DFT results

[PBEsol+SOC] CaY2ZrO6 in R3, Ti substituting for Y (site 2 of 2), 1 in 8: cell spin magnetic moment = 0.999 μB, largest local magnetic moment (spin contribution) = 0.737 μB, magnitude of the largest atomic orbital magnetic moment = 0.003 μB
[r²SCAN] PtPd8As2 in P-1: N(E) within ~0.4 eV of E_F = 0.641 states/eV per atom
[GGA-PBEsol] Ru4Rh3 in P6_3/m: lowest q = 0 optical phonon frequency ν_opt (minus sign if imaginary) = 145.9 1/cm
[GGA-PBEsol] Mg3SSe2 in Cc, (0 1 0) face, 12.4 Å film: computed band gap = 2.77 eV
[MS0] TiSi2NbC4 in P3m1: N(E) within ~0.4 eV of E_F = 0.253 states/eV per atom
[r²SCAN] ScAu in Pm-3m, substitutional Hf on the Sc site, 1 in 16: N(E) within ~0.4 eV of E_F = 0.729 states/eV per atom
[r²SCAN] CsRbLi2SiO4 in P-1: atomic volume = 14.9 Å³ per atom
[r²SCAN] LaAlB2O6 in R-3, substitutional Ti on the La site, 1 in 4: computed max. energy gap near E_F = 2.929 eV, computed energy gap between occupied and unoccupied states = 0.000 eV